Simulation summary

We ran r2SCAN meta-GGA on NbBi (P4/nmm) and found that its theoretical density is 9.98 g cm⁻³, its atomisation energy per atom is 4.40 eV atom⁻¹ and its D(EF) is 0.53 per eV per atom.
When CdZnSn₂GeTe₃Se₂ (P3m1) is calculated with r2SCAN meta-GGA, the theoretical density is 5.80 g cm⁻³, the ΔE vs. competing phases is 51 meV per atom and the atomisation energy per atom is 2.87 eV atom⁻¹.